{"formula": "a free-standing (010) film of 5 cation layers cut from monoclinic (P21/c) Hf0.5Zr0.5O2", "case": "Hf and Zr in alternate planes, bare", "xc": "r²SCAN+rVV10", "remark": "not checked against measurements", "in-plane surface stress τ in the direction of the 5.11 Å cell vector (positive in tension) [N/m]": 0.31, "in-plane surface stress normal to the 5.11 Å lattice vector (positive = tensile) [N/m]": 4.89}